DFT results

- BaBiAlS$_4$ (space group P2$_1$/c), compare: mixture: RPBE against the same mixture energy in RPBE above the mixture of its competing phases 26 meV per atom